Computed values

PBEsol on r²SCAN+rVV10 geometries predicts that Mg-substituted rutile TiO2 (8-f.u. supercell, 1 Mg_Ti, 1 oxygen vacancy) (lowest arrangement found, stress-free, space group Cm, the ideal rutile cell's axes a ≤ b) (remark: not checked against measurements) has a ⟨Z*aa⟩ of O of -2.72 e, an average Born effective charge of O along the b axis of -2.72 e and a mean Z*cc(O) of -3.15 e. PBEsol on r²SCAN+rVV10 geometries gives SrHfO3 in its perovskite form (stress-free, space group Pnma, pseudocubic axes a ≤ b ≤ c) (remark: not checked against measurements) a ⟨Z*aa⟩ of O of -2.73 e, an average Born effective charge of O along the b axis of -2.75 e and a mean Z*cc(O) of -2.75 e. PBEsol on r²SCAN+rVV10 geometries gives the 4-formula-unit perovskite SrTiO3 cell containing 2 N in place of O and 1 vacant O site (lowest arrangement found, stress-free, space group P1, pseudocubic axes a ≤ b ≤ c) (remark: not checked against measurements) a ⟨Z*aa⟩ of O of -3.40 e, an average Born effective charge of O along the b axis of -3.00 e, a mean Z*cc(O) of -2.65 e, a ⟨Z*aa⟩ of N of -1.91 e, an average Born effective charge of N along the b axis of -3.67 e and a mean Z*cc(N) of -4.26 e. PBEsol on r²SCAN+rVV10 geometries gives Be-substituted rocksalt MgO (4 Be_Mg per 16-f.u. cell) (one quasi-random cell, (001) film clamped to the lattice of NbN, space group P1, pseudocubic axes a ≤ b) (remark: not checked against measurements; the rock-salt cell is far from its ideal form) a ⟨Z*aa⟩ of O of -1.93 e, an average Born effective charge of O along the b axis of -1.94 e and a mean Z*cc(O) of -1.92 e. PBEsol on r²SCAN+rVV10 geometries predicts that a (100) superlattice of rutile TiO2 and SiO2 (3 and 1 cation planes in turn, stress-free, space group P2/m, the ideal rutile cell's axes) (remark: not checked against measurements) has a ⟨Z*aa⟩ of O of -2.69 e, an average Born effective charge of O along the b axis of -2.66 e and a mean Z*cc(O) of -3.39 e. PBEsol on r²SCAN+rVV10 geometries predicts that Sr4Ti3O10 in the Ruddlesden-Popper structure ((001) film clamped to the lattice of SrRuO3, space group I4/mmm, the ideal Ruddlesden-Popper cell's axes a ≤ b) (remark: not checked against measurements) has a ⟨Z*aa⟩ of O of -3.12 e, an average Born effective charge of O along the b axis of -3.12 e and a mean Z*cc(O) of -2.94 e. PBEsol on r²SCAN+rVV10 geometries gives anatase-structured TiO2–SiO2 ordered as a (001) superlattice (1 and 1 cation planes in turn, stress-free, space group I-4m2, the ideal anatase cell's axes a ≤ b) (remark: not checked against measurements) a ⟨Z*aa⟩ of O of -2.38 e, an average Born effective charge of O along the b axis of -2.38 e and a mean Z*cc(O) of -2.21 e. PBEsol on r²SCAN+rVV10 geometries gives perovskite SrTiO3 with 1 La for Sr and 1 Sc for Ti in 8 formula units (one quasi-random cell, stress-free, space group R3, pseudocubic axes a ≤ b ≤ c) (remark: not checked against measurements) a ⟨Z*aa⟩ of O of -3.07 e, an average Born effective charge of O along the b axis of -3.07 e and a mean Z*cc(O) of -3.07 e. PBEsol on r²SCAN+rVV10 geometries predicts that rutile TiO2 with 3 Hf for Ti in 8 formula units (one quasi-random cell, stress-free, space group Imm2, the ideal rutile cell's axes a ≤ b) (remark: not checked against measurements) has a ⟨Z*aa⟩ of O of -2.84 e, an average Born effective charge of O along the b axis of -2.84 e and a mean Z*cc(O) of -3.47 e. PBEsol on r²SCAN+rVV10 geometries gives a coherent rutile TiO2/HfO2 multilayer with periodic (100) stacking (1 and 3 cation planes in turn, stress-free, space group P2, the ideal rutile cell's axes) (remark: not checked against measurements) a ⟨Z*aa⟩ of O of -2.74 e, an average Born effective charge of O along the b axis of -2.75 e and a mean Z*cc(O) of -3.04 e. PBEsol on r²SCAN+rVV10 geometries predicts that anatase TiO2:Al (2 Al replacing Ti, 1 O vacancy, 8-formula-unit cell) (lowest arrangement found, (101) film at +2% biaxial strain, space group P-1, the ideal anatase cell's axes) (remark: not checked against measurements; for one orientation of the dopants) has a ⟨Z*aa⟩ of O of -2.54 e, an average Born effective charge of O along the b axis of -2.40 e and a mean Z*cc(O) of -2.42 e. PBEsol on r²SCAN+rVV10 geometries gives perovskite CaTiO3 ((001) film clamped to the lattice of SrVO3, space group P21/m, pseudocubic axes a ≤ b) (remark: not checked against measurements) a ⟨Z*aa⟩ of O of -3.14 e, an average Born effective charge of O along the b axis of -3.14 e and a mean Z*cc(O) of -3.15 e.